Relaxed structures from a DFT study of Ti at the coincidence interface of Cu(111) with two sheets of graphene

They can include metastable forms and reference structures, such as a clean host or a free molecule. Learned potentials proposed many of the starting structures, and made any amorphous part.

A periodic cell (C52Cu83Ti), relaxed in r2SCAN+rVV10 with the first 38 atoms held:
136
Lattice="7.5521 4.3602 0 -7.5521 4.3602 0 0 0 22.0995" pbc="T T T"
C -0.976 0.972 15.995
C 1.734 1.643 15.992
C 3.09 1.979 15.993
C -0.589 2.314 15.988
C 0.766 2.649 15.987
C -2.912 2.985 15.992
C -1.557 3.321 15.987
C 3.477 3.32 15.992
C -5.236 3.655 15.992
C 4.833 3.656 15.995
C -3.881 3.991 15.993
C 1.154 3.991 15.98
C 2.509 4.326 15.987
C -6.204 4.662 15.993
C -1.17 4.662 15.98
C 0.186 4.997 15.978
C 5.22 4.997 15.995
C -3.493 5.333 15.992
C -2.138 5.668 15.987
C 2.897 5.668 15.988
C 4.252 6.003 15.995
C 0.573 6.339 15.98
C 1.929 6.674 15.987
C -1.75 7.01 15.988
C -0.395 7.345 15.987
C -0.008 8.686 15.992
Cu -1.072 1.363 19.25
Cu 5.219 3.543 19.25
Cu 3.962 5.725 19.25
Cu 1.446 1.365 19.251
Cu -4.851 3.544 19.251
Cu -2.331 3.541 19.253
Cu 0.188 3.544 19.256
Cu 2.705 3.545 19.253
Cu -3.59 5.722 19.251
Cu -1.074 5.722 19.256
Cu 1.443 5.726 19.256
Cu 0.183 7.905 19.253
Cu -2.33 2.095 1.233
Cu 0.189 2.094 1.233
Cu 2.702 2.096 1.226
Cu -6.106 4.275 1.23
Cu -3.588 4.274 1.234
Cu -1.071 4.274 1.233
Cu 1.447 4.275 1.234
Cu 3.964 4.275 1.23
Cu 6.481 4.271 1.225
Cu -2.33 6.455 1.233
Cu 0.188 6.455 1.234
Cu 2.709 6.457 1.226
Cu -1.069 1.361 3.274
Cu 1.446 1.372 3.287
Cu 5.225 3.547 3.287
Cu -4.844 3.552 3.286
Cu -2.328 3.55 3.285
Cu 0.188 3.551 3.286
Cu 2.704 3.552 3.287
Cu -3.594 5.735 3.275
Cu -1.069 5.729 3.286
Cu 1.455 5.734 3.275
Cu 3.968 5.731 3.285
Cu 0.189 7.907 3.287
Cu 0.183 0.638 5.335
Cu -3.585 2.826 5.345
Cu -1.073 2.814 5.332
Cu 1.439 2.827 5.346
Cu 3.957 2.823 5.335
Cu -4.853 5.009 5.336
Cu -2.34 5.007 5.333
Cu 0.196 5.008 5.334
Cu 2.708 5.008 5.335
Cu 5.224 4.997 5.334
Cu -1.072 7.176 5.346
Cu 1.451 7.185 5.336
Cu -2.351 2.075 7.394
Cu 0.211 2.075 7.397
Cu 2.711 2.097 7.39
Cu -6.103 4.279 7.377
Cu -3.62 4.272 7.397
Cu 1.48 4.275 7.4
Cu 3.965 4.28 7.375
Cu 6.483 4.284 7.388
Cu -2.339 6.49 7.398
Cu 0.201 6.49 7.4
Cu 2.702 6.458 7.389
Ti -1.07 4.279 7.509
Cu -1.07 1.392 9.418
Cu 1.467 1.367 9.428
Cu -4.866 3.541 9.429
Cu 2.728 3.54 9.427
Cu 5.228 3.575 9.423
Cu -3.573 5.725 9.423
Cu 1.437 5.728 9.428
Cu 3.944 5.723 9.424
Cu 0.189 7.94 9.427
Cu -2.354 3.541 9.547
Cu 0.209 3.546 9.552
Cu -1.067 5.758 9.551
C 0.351 1.303 12.705
C 1.706 1.639 12.7
C -1.973 1.974 12.707
C -0.617 2.309 12.704
C -4.297 2.646 12.702
C -2.941 2.981 12.699
C 2.094 2.981 12.699
C 3.448 3.317 12.704
C -5.265 3.652 12.699
C -0.23 3.651 12.695
C 1.125 3.987 12.693
C 6.16 3.987 12.708
C -2.554 4.323 12.695
C -1.198 4.658 12.695
C 3.836 4.658 12.709
C -4.878 4.993 12.699
C 5.192 4.993 12.713
C -3.523 5.329 12.695
C 1.513 5.329 12.693
C 2.868 5.665 12.704
C -0.811 5.999 12.688
C 0.545 6.335 12.691
C -3.136 6.671 12.699
C -1.78 7.006 12.697
C 0.932 7.677 12.698
C -0.037 8.682 12.705
Cu 0.186 0.64 21.284
Cu -3.591 2.819 21.282
Cu -1.074 2.818 21.287
Cu 1.443 2.819 21.284
Cu 3.963 2.817 21.284
Cu -4.848 4.997 21.284
Cu -2.333 4.997 21.288
Cu 0.184 4.997 21.289
Cu 2.701 4.998 21.285
Cu 5.219 5 21.283
Cu -1.074 7.176 21.284
Cu 1.442 7.178 21.285

A periodic cell (C52Cu83Ti), relaxed in r2SCAN+rVV10 with the first 38 atoms held:
136
Lattice="7.5521 4.3602 0 -7.5521 4.3602 0 0 0 22.0995" pbc="T T T"
C -0.976 0.972 15.995
C 1.734 1.643 15.992
C 3.09 1.979 15.993
C -0.589 2.314 15.988
C 0.766 2.649 15.987
C -2.912 2.985 15.992
C -1.557 3.321 15.987
C 3.477 3.32 15.992
C -5.236 3.655 15.992
C 4.833 3.656 15.995
C -3.881 3.991 15.993
C 1.154 3.991 15.98
C 2.509 4.326 15.987
C -6.204 4.662 15.993
C -1.17 4.662 15.98
C 0.186 4.997 15.978
C 5.22 4.997 15.995
C -3.493 5.333 15.992
C -2.138 5.668 15.987
C 2.897 5.668 15.988
C 4.252 6.003 15.995
C 0.573 6.339 15.98
C 1.929 6.674 15.987
C -1.75 7.01 15.988
C -0.395 7.345 15.987
C -0.008 8.686 15.992
Cu -1.072 1.363 19.25
Cu 5.219 3.543 19.25
Cu 3.962 5.725 19.25
Cu 1.446 1.365 19.251
Cu -4.851 3.544 19.251
Cu -2.331 3.541 19.253
Cu 0.188 3.544 19.256
Cu 2.705 3.545 19.253
Cu -3.59 5.722 19.251
Cu -1.074 5.722 19.256
Cu 1.443 5.726 19.256
Cu 0.183 7.905 19.253
Cu -2.329 2.09 1.232
Cu 0.189 2.091 1.23
Cu 2.707 2.086 1.226
Cu -6.105 4.272 1.233
Cu -3.588 4.27 1.233
Cu -1.066 4.273 1.227
Cu 1.448 4.271 1.234
Cu 3.966 4.27 1.232
Cu 6.479 4.273 1.225
Cu -2.328 6.45 1.23
Cu 0.189 6.451 1.234
Cu 2.706 6.451 1.232
Cu -1.071 1.366 3.285
Cu 1.45 1.361 3.286
Cu -4.844 3.542 3.285
Cu -2.32 3.547 3.273
Cu 0.194 3.545 3.286
Cu 2.709 3.535 3.274
Cu 5.223 3.545 3.286
Cu -3.585 5.719 3.286
Cu -1.066 5.725 3.286
Cu 1.45 5.724 3.285
Cu 3.965 5.724 3.284
Cu 0.183 7.909 3.274
Cu 0.182 0.635 5.334
Cu -3.579 2.82 5.331
Cu -1.066 2.82 5.334
Cu 1.45 2.808 5.335
Cu 3.961 2.809 5.334
Cu -4.846 4.988 5.345
Cu -2.322 4.996 5.335
Cu 0.194 4.998 5.346
Cu 2.705 4.985 5.332
Cu 5.217 4.998 5.343
Cu -1.075 7.18 5.334
Cu 1.437 7.179 5.332
Cu -2.294 2.084 7.394
Cu 0.192 2.091 7.376
Cu 2.709 2.093 7.389
Cu 1.428 4.244 7.398
Cu 3.989 4.243 7.395
Cu -6.113 4.301 7.397
Cu -3.573 4.298 7.397
Cu -1.071 4.266 7.389
Cu 6.489 4.266 7.386
Cu -2.325 6.447 7.376
Cu 0.158 6.441 7.397
Ti 2.707 6.449 7.506
Cu -1.047 1.35 9.421
Cu 1.453 1.383 9.426
Cu -2.338 3.533 9.424
Cu 0.171 3.532 9.428
Cu 5.249 3.53 9.421
Cu 2.712 3.553 9.421
Cu -3.584 5.741 9.428
Cu -1.083 5.707 9.429
Cu 0.207 7.895 9.42
Cu 3.991 5.706 9.541
Cu -4.843 3.563 9.55
Cu 1.431 5.707 9.55
C -0.065 0.038 12.703
C 0.322 1.38 12.703
C 1.678 1.715 12.695
C -2.001 2.051 12.714
C -0.645 2.386 12.709
C -4.324 2.722 12.706
C -2.969 3.058 12.712
C 2.065 3.057 12.694
C 3.42 3.393 12.698
C -5.293 3.728 12.694
C -0.258 3.728 12.701
C 1.097 4.063 12.693
C 6.131 4.063 12.709
C -2.582 4.399 12.705
C -1.227 4.734 12.702
C 3.808 4.734 12.705
C -4.906 5.07 12.694
C 5.164 5.07 12.712
C -3.55 5.405 12.698
C 1.484 5.405 12.689
C 2.84 5.741 12.704
C -0.84 6.076 12.696
C 0.515 6.411 12.691
C -3.164 6.747 12.7
C -1.808 7.082 12.704
C 0.903 7.753 12.693
Cu 0.187 0.636 21.284
Cu -3.593 2.815 21.285
Cu -1.075 2.815 21.285
Cu 1.445 2.818 21.286
Cu 3.963 2.816 21.284
Cu -4.849 4.994 21.283
Cu -2.334 4.994 21.285
Cu 0.187 4.997 21.286
Cu 2.703 4.997 21.287
Cu 5.218 4.997 21.281
Cu -1.072 7.175 21.285
Cu 1.444 7.176 21.287

A periodic cell (C52Cu83Ti), relaxed in r2SCAN+rVV10 with the first 38 atoms held:
136
Lattice="7.5521 4.3602 0 -7.5521 4.3602 0 0 0 22.0995" pbc="T T T"
C -0.976 0.972 15.995
C 1.734 1.643 15.992
C 3.09 1.979 15.993
C -0.589 2.314 15.988
C 0.766 2.649 15.987
C -2.912 2.985 15.992
C -1.557 3.321 15.987
C 3.477 3.32 15.992
C -5.236 3.655 15.992
C 4.833 3.656 15.995
C -3.881 3.991 15.993
C 1.154 3.991 15.98
C 2.509 4.326 15.987
C -6.204 4.662 15.993
C -1.17 4.662 15.98
C 0.186 4.997 15.978
C 5.22 4.997 15.995
C -3.493 5.333 15.992
C -2.138 5.668 15.987
C 2.897 5.668 15.988
C 4.252 6.003 15.995
C 0.573 6.339 15.98
C 1.929 6.674 15.987
C -1.75 7.01 15.988
C -0.395 7.345 15.987
C -0.008 8.686 15.992
Cu -1.072 1.363 19.25
Cu 5.219 3.543 19.25
Cu 3.962 5.725 19.25
Cu 1.446 1.365 19.251
Cu -4.851 3.544 19.251
Cu -2.331 3.541 19.253
Cu 0.188 3.544 19.256
Cu 2.705 3.545 19.253
Cu -3.59 5.722 19.251
Cu -1.074 5.722 19.256
Cu 1.443 5.726 19.256
Cu 0.183 7.905 19.253
Cu -2.332 2.094 1.224
Cu 0.19 2.093 1.232
Cu 2.708 2.092 1.232
Cu -6.103 4.273 1.231
Cu -3.587 4.272 1.232
Cu -1.069 4.272 1.23
Cu 1.449 4.268 1.226
Cu 3.966 4.272 1.229
Cu 6.484 4.273 1.232
Cu -2.323 6.455 1.226
Cu 0.19 6.453 1.234
Cu 2.707 6.452 1.232
Cu -1.074 1.372 3.273
Cu 1.451 1.366 3.284
Cu -4.844 3.548 3.284
Cu -2.329 3.549 3.285
Cu 0.193 3.544 3.286
Cu 2.711 3.542 3.285
Cu 5.23 3.548 3.284
Cu -3.576 5.731 3.272
Cu -1.064 5.728 3.285
Cu 1.451 5.718 3.274
Cu 3.966 5.728 3.285
Cu 0.193 7.908 3.283
Cu 0.182 0.643 5.33
Cu -3.592 2.822 5.344
Cu -1.074 2.819 5.333
Cu 1.45 2.811 5.345
Cu 3.974 2.82 5.333
Cu -4.835 5.004 5.33
Cu -2.322 5.003 5.334
Cu 0.193 4.992 5.335
Cu 2.705 4.993 5.333
Cu 5.221 5.004 5.332
Cu -1.062 7.182 5.343
Cu 1.448 7.169 5.331
Cu -2.32 2.092 7.385
Cu 0.184 2.126 7.395
Cu 2.725 2.123 7.397
Cu -3.55 4.269 7.396
Cu -1.065 4.275 7.377
Cu 1.453 4.278 7.389
Cu 3.971 4.272 7.373
Cu 6.455 4.267 7.392
Cu 0.172 6.429 7.396
Cu 2.732 6.429 7.395
Cu -2.326 6.451 7.387
Ti -6.1 4.275 7.503
Cu -1.051 1.361 9.415
Cu -2.306 3.534 9.424
Cu 5.215 3.534 9.422
Cu 0.196 3.568 9.425
Cu 2.714 3.567 9.425
Cu -3.59 5.719 9.425
Cu -1.082 5.718 9.428
Cu 1.453 5.74 9.421
Cu 3.989 5.716 9.42
Cu 1.456 1.391 9.549
Cu -4.821 3.535 9.546
Cu 0.176 7.897 9.543
C 0.339 1.322 12.692
C 1.695 1.658 12.684
C -1.984 1.993 12.705
C -0.628 2.328 12.699
C -4.307 2.664 12.692
C -2.951 3 12.699
C 2.083 3 12.689
C 3.438 3.335 12.698
C -5.276 3.67 12.689
C -0.241 3.67 12.695
C 1.114 4.006 12.692
C 6.148 4.005 12.706
C -2.564 4.341 12.698
C 7.504 4.34 12.698
C -1.209 4.676 12.698
C 3.825 4.677 12.703
C -4.888 5.012 12.689
C 5.181 5.012 12.708
C -3.533 5.347 12.694
C 1.502 5.347 12.691
C 2.857 5.682 12.695
C -0.823 6.018 12.698
C 0.533 6.353 12.694
C -3.146 6.689 12.7
C -1.791 7.024 12.705
C 0.92 7.695 12.693
Cu 0.186 0.637 21.285
Cu -3.593 2.818 21.282
Cu -1.072 2.816 21.285
Cu 1.446 2.814 21.284
Cu 3.961 2.815 21.283
Cu -4.85 4.996 21.285
Cu -2.334 4.995 21.285
Cu 0.185 4.999 21.287
Cu 2.704 4.998 21.284
Cu 5.222 4.996 21.282
Cu -1.072 7.178 21.283
Cu 1.443 7.179 21.287

A periodic cell (C52Cu83Ti), relaxed in r2SCAN+rVV10 with the first 38 atoms held:
136
Lattice="7.5521 4.3602 0 -7.5521 4.3602 0 0 0 22.0995" pbc="T T T"
C -0.976 0.972 15.995
C 1.734 1.643 15.992
C 3.09 1.979 15.993
C -0.589 2.314 15.988
C 0.766 2.649 15.987
C -2.912 2.985 15.992
C -1.557 3.321 15.987
C 3.477 3.32 15.992
C -5.236 3.655 15.992
C 4.833 3.656 15.995
C -3.881 3.991 15.993
C 1.154 3.991 15.98
C 2.509 4.326 15.987
C -6.204 4.662 15.993
C -1.17 4.662 15.98
C 0.186 4.997 15.978
C 5.22 4.997 15.995
C -3.493 5.333 15.992
C -2.138 5.668 15.987
C 2.897 5.668 15.988
C 4.252 6.003 15.995
C 0.573 6.339 15.98
C 1.929 6.674 15.987
C -1.75 7.01 15.988
C -0.395 7.345 15.987
C -0.008 8.686 15.992
Cu -1.072 1.363 19.25
Cu 5.219 3.543 19.25
Cu 3.962 5.725 19.25
Cu 1.446 1.365 19.251
Cu -4.851 3.544 19.251
Cu -2.331 3.541 19.253
Cu 0.188 3.544 19.256
Cu 2.705 3.545 19.253
Cu -3.59 5.722 19.251
Cu -1.074 5.722 19.256
Cu 1.443 5.726 19.256
Cu 0.183 7.905 19.253
Cu -2.327 2.094 1.232
Cu 0.191 2.094 1.233
Cu 2.713 2.096 1.226
Cu -6.103 4.274 1.233
Cu -3.586 4.274 1.23
Cu -1.068 4.269 1.226
Cu 1.45 4.274 1.231
Cu 3.968 4.273 1.232
Cu 6.485 4.274 1.23
Cu -2.326 6.454 1.233
Cu 0.191 6.454 1.233
Cu 2.704 6.456 1.225
Cu -1.065 1.368 3.284
Cu 1.46 1.373 3.273
Cu -2.323 3.546 3.286
Cu 0.194 3.545 3.286
Cu 5.229 3.549 3.283
Cu -4.845 3.551 3.286
Cu 2.714 3.55 3.285
Cu -3.579 5.729 3.285
Cu -1.064 5.719 3.274
Cu 1.45 5.731 3.287
Cu 3.962 5.734 3.273
Cu 0.193 7.91 3.285
Cu 0.202 0.647 5.33
Cu -3.59 2.821 5.333
Cu -1.066 2.814 5.344
Cu 1.459 2.823 5.335
Cu 3.975 2.824 5.343
Cu -4.837 5.007 5.335
Cu -2.322 4.994 5.334
Cu 0.189 4.996 5.335
Cu 2.705 5.007 5.334
Cu 5.219 5.005 5.329
Cu -1.067 7.171 5.331
Cu 1.444 7.186 5.346
Cu -2.332 2.128 7.393
Cu 0.21 2.128 7.396
Cu 2.711 2.095 7.388
Cu -6.064 4.274 7.398
Cu -3.58 4.278 7.376
Cu -1.062 4.281 7.389
Cu 1.457 4.276 7.377
Cu 3.941 4.27 7.393
Cu -2.342 6.431 7.395
Cu 0.218 6.432 7.398
Cu 2.717 6.455 7.388
Ti 6.491 4.277 7.502
Cu 1.448 1.368 9.426
Cu -4.819 3.538 9.427
Cu 2.7 3.537 9.427
Cu -2.32 3.572 9.424
Cu 0.197 3.576 9.427
Cu -3.597 5.721 9.429
Cu -1.06 5.746 9.422
Cu 1.476 5.721 9.427
Cu 3.987 5.721 9.416
Cu -1.059 1.399 9.539
Cu 5.214 3.537 9.54
Cu 0.221 7.904 9.546
C 0.317 1.363 12.703
C 1.672 1.699 12.696
C -2.007 2.035 12.71
C -0.651 2.37 12.702
C -4.331 2.706 12.702
C -2.975 3.041 12.705
C 2.059 3.041 12.699
C 3.414 3.377 12.707
C -5.299 3.712 12.694
C -0.264 3.712 12.696
C 1.091 4.047 12.697
C 6.125 4.047 12.719
C -2.588 4.382 12.699
C 7.481 4.382 12.708
C -1.233 4.718 12.697
C 3.802 4.718 12.713
C -4.912 5.053 12.696
C 5.157 5.053 12.721
C -3.556 5.389 12.698
C 1.478 5.389 12.695
C 2.834 5.725 12.704
C -0.846 6.059 12.696
C 0.51 6.394 12.692
C -3.17 6.73 12.704
C -1.814 7.066 12.708
C 0.897 7.736 12.693
Cu 0.186 0.638 21.285
Cu -3.589 2.817 21.284
Cu -1.072 2.815 21.283
Cu 1.445 2.817 21.285
Cu 3.964 2.818 21.282
Cu -4.85 4.997 21.284
Cu -2.332 4.999 21.286
Cu 0.187 4.999 21.287
Cu 2.706 4.997 21.285
Cu 5.221 4.997 21.284
Cu -1.073 7.179 21.287
Cu 1.443 7.18 21.284

A periodic cell (C52Cu83Ti, net moment 1.2 μB), relaxed in r2SCAN+rVV10 with the first 38 atoms held:
136
Lattice="7.5521 4.3602 0 -7.5521 4.3602 0 0 0 22.0995" pbc="T T T"
C -0.976 0.972 15.995
C 1.734 1.643 15.992
C 3.09 1.979 15.993
C -0.589 2.314 15.988
C 0.766 2.649 15.987
C -2.912 2.985 15.992
C -1.557 3.321 15.987
C 3.477 3.32 15.992
C -5.236 3.655 15.992
C 4.833 3.656 15.995
C -3.881 3.991 15.993
C 1.154 3.991 15.98
C 2.509 4.326 15.987
C -6.204 4.662 15.993
C -1.17 4.662 15.98
C 0.186 4.997 15.978
C 5.22 4.997 15.995
C -3.493 5.333 15.992
C -2.138 5.668 15.987
C 2.897 5.668 15.988
C 4.252 6.003 15.995
C 0.573 6.339 15.98
C 1.929 6.674 15.987
C -1.75 7.01 15.988
C -0.395 7.345 15.987
C -0.008 8.686 15.992
Cu -1.072 1.363 19.25
Cu 5.219 3.543 19.25
Cu 3.962 5.725 19.25
Cu 1.446 1.365 19.251
Cu -4.851 3.544 19.251
Cu -2.331 3.541 19.253
Cu 0.188 3.544 19.256
Cu 2.705 3.545 19.253
Cu -3.59 5.722 19.251
Cu -1.074 5.722 19.256
Cu 1.443 5.726 19.256
Cu 0.183 7.905 19.253
Cu -2.315 2.108 1.247
Cu 0.203 2.107 1.245
Cu 2.72 2.11 1.244
Cu -6.088 4.289 1.244
Cu -3.573 4.29 1.246
Cu -1.058 4.289 1.246
Cu 1.461 4.288 1.247
Cu 3.98 4.289 1.247
Cu 6.498 4.288 1.245
Cu -2.313 6.47 1.245
Cu 0.204 6.468 1.246
Cu 2.721 6.468 1.248
Cu -1.051 1.388 3.305
Cu 1.469 1.391 3.302
Cu -4.822 3.57 3.306
Cu -2.31 3.568 3.306
Cu 0.206 3.568 3.303
Cu 2.728 3.573 3.306
Cu 5.247 3.572 3.305
Cu -1.048 5.749 3.303
Cu 1.472 5.748 3.307
Cu 3.986 5.75 3.312
Cu -3.565 5.755 3.302
Cu 0.215 7.928 3.302
Cu 0.216 0.668 5.354
Cu -3.561 2.846 5.379
Cu -1.053 2.845 5.369
Cu 1.473 2.852 5.355
Cu 3.993 2.861 5.369
Cu -4.817 5.032 5.355
Cu -2.304 5.031 5.356
Cu 0.217 5.028 5.357
Cu 2.737 5.032 5.379
Cu 5.247 5.032 5.378
Cu -1.04 7.212 5.356
Cu 1.485 7.205 5.37
Cu 0.222 2.131 7.399
Cu 2.743 2.14 7.401
Cu -6.063 4.311 7.4
Cu -3.553 4.314 7.406
Cu -1.038 4.312 7.402
Cu 1.487 4.314 7.409
Cu 6.52 4.314 7.405
Cu -2.291 6.5 7.402
Cu 0.232 6.489 7.404
Cu -2.316 2.121 7.466
Cu 4.004 4.341 7.466
Cu 2.767 6.479 7.469
Cu -1.024 1.412 9.444
Cu 1.492 1.415 9.423
Cu -4.803 3.596 9.45
Cu -2.297 3.603 9.444
Cu 0.227 3.591 9.426
Cu 5.279 3.602 9.449
Cu -3.544 5.781 9.426
Cu -1.026 5.774 9.424
Cu 0.239 7.951 9.426
Cu 2.752 3.599 9.452
Cu 1.496 5.761 9.454
Ti 4.025 5.792 10.379
C -2.12 1.82 12.521
C -3.092 2.831 12.518
C 3.68 4.498 12.534
C 5.042 4.833 12.53
C 2.708 5.509 12.53
C 3.099 6.856 12.522
C 0.198 1.15 12.649
C -0.763 2.156 12.604
C 3.292 3.154 12.616
C -5.423 3.504 12.603
C -0.382 3.497 12.645
C 6.011 3.826 12.614
C -2.704 4.175 12.603
C -1.352 4.504 12.646
C -5.031 4.84 12.647
C -3.674 5.175 12.648
C 1.351 5.173 12.611
C 0.778 7.524 12.648
C -0.19 8.527 12.65
C 1.553 1.485 12.672
C 1.94 2.826 12.656
C 0.97 3.833 12.653
C -0.965 5.845 12.673
C 0.39 6.18 12.651
C -3.289 6.515 12.655
C -1.932 6.85 12.656
Cu 0.192 0.645 21.29
Cu -3.585 2.825 21.293
Cu -1.068 2.823 21.293
Cu 1.451 2.824 21.292
Cu 3.969 2.825 21.292
Cu -4.843 5.005 21.29
Cu -2.326 5.004 21.292
Cu 0.192 5.005 21.294
Cu 2.71 5.005 21.294
Cu 5.227 5.004 21.291
Cu -1.067 7.185 21.291
Cu 1.451 7.185 21.294

A periodic cell (C52Cu83Ti, net moment 1.2 μB), relaxed in r2SCAN+rVV10 with the first 38 atoms held:
136
Lattice="7.5521 4.3602 0 -7.5521 4.3602 0 0 0 22.0995" pbc="T T T"
C -0.976 0.972 15.995
C 1.734 1.643 15.992
C 3.09 1.979 15.993
C -0.589 2.314 15.988
C 0.766 2.649 15.987
C -2.912 2.985 15.992
C -1.557 3.321 15.987
C 3.477 3.32 15.992
C -5.236 3.655 15.992
C 4.833 3.656 15.995
C -3.881 3.991 15.993
C 1.154 3.991 15.98
C 2.509 4.326 15.987
C -6.204 4.662 15.993
C -1.17 4.662 15.98
C 0.186 4.997 15.978
C 5.22 4.997 15.995
C -3.493 5.333 15.992
C -2.138 5.668 15.987
C 2.897 5.668 15.988
C 4.252 6.003 15.995
C 0.573 6.339 15.98
C 1.929 6.674 15.987
C -1.75 7.01 15.988
C -0.395 7.345 15.987
C -0.008 8.686 15.992
Cu -1.072 1.363 19.25
Cu 5.219 3.543 19.25
Cu 3.962 5.725 19.25
Cu 1.446 1.365 19.251
Cu -4.851 3.544 19.251
Cu -2.331 3.541 19.253
Cu 0.188 3.544 19.256
Cu 2.705 3.545 19.253
Cu -3.59 5.722 19.251
Cu -1.074 5.722 19.256
Cu 1.443 5.726 19.256
Cu 0.183 7.905 19.253
Cu -2.352 2.097 1.243
Cu 0.164 2.099 1.244
Cu 2.68 2.098 1.243
Cu -6.131 4.278 1.246
Cu -3.613 4.276 1.243
Cu -1.096 4.279 1.244
Cu 1.424 4.279 1.244
Cu 3.941 4.276 1.243
Cu 6.458 4.277 1.246
Cu -2.354 6.457 1.245
Cu 0.164 6.459 1.247
Cu 2.682 6.457 1.245
Cu -1.105 1.373 3.303
Cu 1.407 1.372 3.304
Cu -4.887 3.551 3.304
Cu -2.367 3.553 3.3
Cu 0.151 3.558 3.301
Cu 2.669 3.553 3.301
Cu 5.189 3.551 3.305
Cu -3.629 5.731 3.3
Cu -1.107 5.736 3.305
Cu 1.411 5.736 3.305
Cu 3.932 5.73 3.301
Cu 0.151 7.913 3.311
Cu 0.136 0.643 5.375
Cu -3.641 2.825 5.353
Cu -1.12 2.829 5.351
Cu 1.393 2.829 5.354
Cu 3.913 2.825 5.353
Cu -4.908 5.003 5.367
Cu -2.383 5.009 5.352
Cu 0.137 5.019 5.368
Cu 2.656 5.01 5.354
Cu 5.182 5.001 5.367
Cu -1.118 7.189 5.377
Cu 1.392 7.19 5.377
Cu -2.386 2.102 7.395
Cu 0.126 2.106 7.401
Cu 2.639 2.104 7.4
Cu -3.654 4.282 7.398
Cu -1.133 4.29 7.397
Cu 1.386 4.294 7.401
Cu 3.907 4.282 7.398
Cu -2.388 6.463 7.403
Cu 2.644 6.467 7.406
Cu -6.19 4.273 7.461
Cu 6.445 4.27 7.465
Cu 0.128 6.493 7.467
Cu -1.144 1.387 9.439
Cu 1.361 1.384 9.443
Cu 5.146 3.546 9.439
Cu -4.926 3.559 9.449
Cu -2.404 3.561 9.419
Cu 0.116 3.567 9.422
Cu 2.632 3.56 9.421
Cu -3.666 5.736 9.423
Cu -1.144 5.739 9.445
Cu 3.898 5.737 9.422
Cu 1.385 5.75 9.453
Ti 0.082 7.927 10.369
C 0.378 0.564 12.52
C -6.203 3.913 12.526
C 6.568 4.589 12.51
C -0.403 6.591 12.507
C 0.959 6.926 12.52
C -1.374 7.602 12.503
C -1.954 1.236 12.594
C 0.765 1.908 12.604
C 2.117 2.237 12.646
C -1.563 2.572 12.639
C -0.205 2.908 12.641
C 4.82 2.906 12.586
C -3.885 3.242 12.646
C 3.859 3.913 12.632
C -4.845 4.249 12.606
C 0.179 4.248 12.638
C 1.537 4.582 12.641
C -2.144 4.918 12.633
C -0.791 5.247 12.589
C 4.247 5.256 12.632
C -4.465 5.59 12.643
C -3.113 5.926 12.632
C 1.928 5.918 12.6
C 3.28 6.259 12.642
C -2.53 3.577 12.66
C 2.504 3.578 12.661
Cu 0.172 0.64 21.292
Cu -3.605 2.819 21.29
Cu -1.087 2.819 21.291
Cu 1.432 2.819 21.291
Cu 3.948 2.818 21.29
Cu -4.864 4.998 21.291
Cu -2.346 4.998 21.291
Cu 0.172 5 21.295
Cu 2.69 4.999 21.291
Cu 5.207 4.999 21.29
Cu -1.087 7.179 21.293
Cu 1.431 7.18 21.294
